Simulation summary

With DFT (r2SCAN), we obtain for V3Mo5 in P4/mmm an a-axis length of 3.085 angstrom and a c-axis length of 12.32 angstrom.
Calculations on La3Rh2NiSn3 in P-62m, no. 189 with DFT (LDA) (remark: doubtful: it includes the strain energy of another functional's geometry) yield a heat of formation of -0.81 eV per atom.
Calculations on neutral Cu in an interstitial position in BeY3CrS7 in P6_3, no. 173 (cell size N_atoms = 24) with MGGAC (remark: not the ground state) yield a M_tot per cell of 7 μ_B and a largest on-site spin moment of 3.337 μ_B.
With DFT (PBEsol), we obtain for Fe8CoRhPt2 in C2/m, no. 12 a mean atomic volume of 12.3 Å³/atom.
Calculations on V2Ga3Si in Fdd2, no. 43 with MACE-MPA-0 (machine-learned potential) yield a mean atomic volume of 16.4 Å³/atom.
With MACE-MPA-0 (machine-learned potential), we obtain for Fe2CoGe in F-43m, no. 216 a mean atomic volume of 11.8 Å³/atom.
With DFT (LDA), we obtain for alpha-PbO2-type GeO2 a conduction-band effective mass of 0.23 m0.
Calculations on a (10-10)-oriented surface of YAuSi in P-62m, no. 189 (12.0 Å thick film) with TM yield an electronic density of states near the Fermi level (within about 0.2 eV) of 0.353 states/eV per atom.
Calculations on Pb substituting for Si in SrAgCuSi2 in I-4m2 (1 in 10) with hybrid DFT (HSE06) yield a substitution energy E_sub of 0.44 eV.
Calculations on the (100) surface of Cs2IrCl4Br2 in I4/mmm (14.8 Å film) with N12 yield a total magnetic moment per atom of 0.11 μ_B/atom.
With HSEsol, we obtain for Mo4ReS9Te in Cm an electronic density of states near the Fermi level (within about 0.4 eV) of 0.257 states/eV per atom, a spin polarization around the Fermi energy of 5.54 % and a largest on-site spin moment of 0.528 μ_B.
With hybrid DFT (HSE06), we obtain for a Bi-for-Hg substitution in Cu2HgSiSTe3 in Cm, no. 8 (on 1 of 4 sublattice sites) a calculated widest band gap in the vicinity of the Fermi level of 0.692 eV and a calculated HOMO-LUMO gap of 0.000 eV.
In the lab, Ge3N4 (phase not stated) shows a formation enthalpy of -61.9 kJ/mol (298 K). Calculations on Ge3N4 in P31c, no. 159 with r2SCAN+D3(BJ) yield a heat of formation of -0.21 eV per atom.
With MS1, we obtain for Sr8AuP5 in I-4 a calculated widest band gap in the vicinity of the Fermi level of 1.269 eV and a calculated HOMO-LUMO gap of 1.269 eV.
Calculations on the (110) surface of Cs2RbFeF6 in Fm-3m (6.5 Å film) with hybrid DFT (HSE06) yield a largest on-site spin moment of 4.230 μ_B.
Calculations on a Bi-for-Au substitution in Pd2AuSe3 in P-3m1, no. 164 (on 1 of 6 sublattice sites) with rev-vdW-DF2 yield an electronic density of states near the Fermi level (within about 0.4 eV) of 0.282 states/eV per atom.
Calculations on a (11-20)-oriented surface of Hf2S in P6_3/mmc, no. 194 (6.7 Å thick film) with DFT (r2SCAN) yield a surface energy per unit area of 1.96 J/m².
Calculations on a (10-11)-oriented surface of Ba2SH2 in P-3m1, no. 164 (10.2 Å thick film) with hybrid DFT (HSE06) yield a film thickness measured between the outermost atomic centers of 9.662 angstrom and a shortest interatomic distance of 2.465 angstrom.
Calculations on a neutral Pd-on-Pt antisite in Sc2PtPd in Fm-3m, no. 225 (32-site supercell, all Δμ = 0 relative to the elemental phases) with hybrid DFT (HSE06) (remark: doubtful: it includes the strain energy of another functional's geometry) yield an E_form of 0.79 eV.
With DFT (r2SCAN), we obtain for the (010) surface of TaNb3As2P2 in Cm (5.1 Å film) a mean nearest-neighbour (NN) spacing of 2.457 angstrom, a film thickness measured between the outermost atomic centers of 3.689 angstrom and a shortest interatomic distance of 2.278 angstrom.
Calculations on Cr substituting for V in Zr2TiVN4 in R3m (1 in 4) with DFT (PBEsol) yield a spin polarization around the Fermi energy of 9.40 %, a M_tot per cell of 2.897 μ_B and a largest on-site spin moment of 1.929 μ_B.
Calculations on a Pt-for-Pd substitution in V6PdSb in Pm-3, no. 200 (on 1 of 4 sublattice sites) with DFT (PBEsol) yield an a-axis length of 4.820 angstrom, a mean dopant-site bond length (CN = 12) of 2.676 angstrom and a relative change in volume per atom of -0.002 %.
With MACE-MPA-0+D3(BJ) (machine-learned potential), we obtain for SiGe3S8 in I-42m a bulk elastic modulus of 21 GPa.
Calculations on NaMg2AlSe4 in I-42m, no. 121 with r2SCAN+rVV10 (remark: doubtful) yield a direction-averaged hole mass mh (harmonic mean) of 1.648 m0.
With DFT (r2SCAN), we obtain for a (110)-oriented surface of CdF2 in P4_2/mnm, no. 136 (18.1 Å thick film) a surface energy per unit area of 0.52 J/m².
With hybrid DFT (HSE06), we obtain for ScCo4Zn in F-43m, no. 216 an electronic density of states near the Fermi level (within about 0.4 eV) of 0.375 states/eV per atom, a spin polarization around the Fermi energy of -7.93 % and a largest on-site spin moment of 1.857 μ_B.
With SG4, we obtain for a neutral vacancy on the Cu sublattice (site 1 of 4) in AgCu3In in P-1, no. 2 (30-site supercell, all Δμ = 0 relative to the elemental phases) (remark: doubtful: it includes the strain energy of another functional's geometry) an E_form of 0.89 eV.
With DFT (PBEsol), we obtain for the (100) surface of Sr2Cu2ZnO2Se2 in I4/mmm (6.0 Å film) a surface energy per unit area of 0.84 J/m².
With AM05, we obtain for a (11-20)-oriented surface of CsIF6 in R-3, no. 148 (16.2 Å thick film) an ionization potential (IP) of 7.40 eV.
With DFT (r2SCAN), we obtain for a neutral F interstitial in AgTeF6 in Fm-3m, no. 225 (cell size N_atoms = 32) a largest displacement magnitude among host-lattice atoms of 0.153 angstrom.
Calculations on Au5Ag6Cu in Immm, no. 71 with PET-OMat-S (machine-learned potential) (remark: without LO-TO splitting) yield a highest Γ-point phonon frequency of 151 cm⁻¹.
With DFT (r2SCAN), we obtain for a Ba-for-Na substitution (12-fold site) in Na2Ge3P3 in P-1, no. 2 (on 1 of 8 sublattice sites) an a-axis length of 3.641 angstrom, a b of 8.993 angstrom, a c-axis length of 11.58 angstrom, a mean dopant-site bond length (CN = 12) of 3.467 angstrom and a relative change in volume per atom of 2.481 %.